DFT results

a single Mo adatom on W(211) by PBEsol -> adatom–W bond length (shortest) at the lowest-barrier diffusion transition state 2.38 angstrom, adatom height at the transition state of the easiest hop, relative to the clean surface's outermost atom 1.10 angstrom, Bader charge at the saddle point of the lowest-barrier hop -0.07 e, magnitude of the Hirshfeld atomic spin population N↑ − N↓ of the adatom at the easiest hop's saddle point 0.00 Bohr magnetons